Computed values

With r2SCAN+rVV10, we obtain for an N atom (bonded to 2 C and Si, and to Ga of the surface) of intact adsorbed SiH(NMe2)3 on bare GaAs(110) (coverage 0.74 per nm²) a shortest bond length N-C of 1.48 Å, a longest bond length N-C of 1.49 Å, a bond length N-Si of 1.85 Å, a bond length N-Ga (to the surface) of 2.14 Å and a height above the adsorbate-free surface's top heavy atom of 1.7 Å. With r2SCAN+rVV10, we obtain for an N atom (in C6H16N2Zr; bonded to 2 C and Zr; one of 2 alike) of the adsorbed product of the step O-H* + O-Zr(NEtMe)3* → (O)2Zr(NEtMe)2* + HNEtMe (earlier: Zr(NEtMe)4 binds at O-H and loses NEtMe as HNEtMe) on amorphous SiO2 bearing 4.1 OH groups per square nanometer (adsorbate coverage of 0.69 per nm²) (remark: one small patch, and a learned potential made the glass; the surface is metastable, as it has a lower form; the product may have lower forms) a shortest bond length N-C of 1.44 Å, a longest bond length N-C of 1.46 Å, a bond length N-Zr of 2.00 Å and a height above the adsorbate-free surface's top heavy atom of 2.0 Å.